{"formula": "single Mo atom adsorbed on the W(110) surface at a biaxial tensile strain of 1.5%", "xc": "r²SCAN+rVV10", "closest W separation at the energetically most favourable adsorption site [Å]": 2.44, "z_ad − z_top(clean) at the lowest-energy site [Å]": 1.81, "Bader partial charge at the energetically preferred site [e]": -0.11, "adatom local spin magnetic moment, magnitude, by Hirshfeld analysis at the energetically most favourable site [Bohr magnetons]": 0.00}